Computed values

When CsKCd<sub>2</sub>P<sub>2</sub> (space group P-3m1) is calculated with PET-OMat-S (machine-learned potential), the Voigt–Reuss–Hill shear modulus is 17.53 GPa, the E<sub>Hill</sub> is 43.30 GPa, the elastic tensor component C<sub>11</sub> is 76.52 GPa, the elastic tensor component C<sub>12</sub> is 26.85 GPa, the elastic tensor component C<sub>13</sub> is 7.71 GPa and the elastic tensor component C<sub>33</sub> is 34.32 GPa.

When BaMgGeSe<sub>4</sub> (space group P4/nbm) is calculated with DFT-PBEsol, the harmonic average of the effective mass of holes over crystal directions is 0.662 mₑ, the Voigt–Reuss–Hill shear modulus is 11.48 GPa, the E<sub>Hill</sub> is 29.79 GPa, the elastic tensor component C<sub>11</sub> is 42.53 GPa and the elastic tensor component C<sub>12</sub> is 14.79 GPa.

We ran DFT-PBEsol on Ga<sub>2</sub>Al<sub>4</sub>P<sub>3</sub>As<sub>3</sub> (space group P3m1) and found that its harmonic average of the effective mass of holes over crystal directions is 0.304 mₑ, its Voigt–Reuss–Hill shear modulus is 42.84 GPa, its E<sub>Hill</sub> is 108.6 GPa, its elastic tensor component C<sub>11</sub> is 140.8 GPa and its elastic tensor component C<sub>12</sub> is 52.59 GPa.

As measured, C (diamond, Fd-3m) has a smallest direct gap of 7.4 eV (298 K). We ran DFT (r2SCAN) on lonsdaleite (C) (space group P6<sub>3</sub>/mmc) and found that its calculated minimum direct band gap is 5.240 eV.